At the r2SCAN+rVV10 shifted to the HSE06 gap level, TlMgPuBr₆ (P3̄1c) shows a real part of the refractive index at 589 nm with the electric field perpendicular to c of 1.84 and a refractive index n_c at 589 nm of 1.81.